DFT results

* Mg substituted on the Co sublattice at the Si-terminated CoSi$_2$(111) ‖ Ta-terminated WC-type TaN(0001) coincidence interface, most stable site, one solute atom per 0.86 nm², matched at 7:12 surface cells, rotated by 10.9°, TaN strained by -2.2% and -2.2%: r2SCAN (remark: an idealized interface, with no sites tried inside the TaN) shortest Mg-Si distance from the solute 2.58 angstrom, shortest Mg-Ta distance from the solute 2.81 angstrom, shortest Mg-Co distance from the solute 3.31 angstrom, q$_{Bader}$ of the Mg solute 1.58 e, V$_{Voronoi}$ of the Mg solute 16.4 Å³